DFT results

Crystal	Space group	Case	Theory	Remark	Result
C54 TiSi2	Fddd	+0.8% biaxial strain in the (100) plane	GGA-PBEsol	-	dimensionless electron–phonon coupling λ_el-ph 0.277; electronic mean free path ℓ at 300 K 11.82 nm
W2IrRu	P4/mmm	-	r²SCAN	-	volume 15 A^3/atom
Ba2SrCaO4	P2/m	+5.4% shear strain between [100] and [010]	r²SCAN	without LO-TO splitting	top zone-centre optical mode 441 cm-1
Ti3Se	R-3c	-	PBEsol+U	-	density of states within about 0.2 eV of the Fermi energy 1.303 states/eV per atom
ordered HgTe0.25S0.75	P-43m	-	r²SCAN	-	highest Gamma-point phonon wavenumber of the calculated cell 242.9 cm-1; energy relative to the composition-weighted average of HgTe and HgS in their F-43m forms 24.31 meV/atom
TlHfS2Cl	P21/m	-	PET-OMat-S (machine-learned potential)	-	E_form -1.4 eV/atom
HfZr3S3Se5	P3m1	-	r2SCAN+D3(BJ)	without LO-TO splitting	top zone-centre optical mode 327 cm-1
LaBiRuAlO6	R3	-	rMGGAC	-	calculated band-gap energy 0.0 eV
KSrCO3F	P-6m2	-	r²SCAN	doubtful	hole conductivity effective mass (directional harmonic mean) 1.928 mₑ
MnCdZnO3	P-3m1	-	GGA-PBEsol	not the ground state	net magnetic moment μ 0.8 μ_B/atom
BeAgVO4	I-4	-	GGA-PBEsol	without LO-TO splitting	top zone-centre optical mode 875 cm-1
V3W5	Im-3m	+1.5% biaxial strain in the (110) plane	GGA-PBEsol	-	volume 15 A^3/atom
A15 Ti3Ir	-	-	HSE	-	density of states within about 0.4 eV of the Fermi energy 0.883 states/eV per atom
K3Rh3TeSe5	Cm	-	HSE	-	D_calc 5.559 g cm⁻³; average nearest-neighbour interatomic distance 2.695 Å; lattice parameter a 6.711 Å; cell length b 11.63 Å; cell parameter along the c axis 7.603 Å; angle β between the conventional lattice vectors a and c 107.2 °
LaCuSeTe	R-3m	-	r2SCANh	-	calculated band-gap energy 1.5 eV
SrCaZn2Cl8	I-4	+1.8% shear strain between [001] and [110]	r²SCAN	-	average nearest-neighbour interatomic distance 2.388 Å; shortest Ca–neighbor distance in the first coordination shell 2.849 Å; longest Ca–neighbour distance in the first coordination sphere 3.023 Å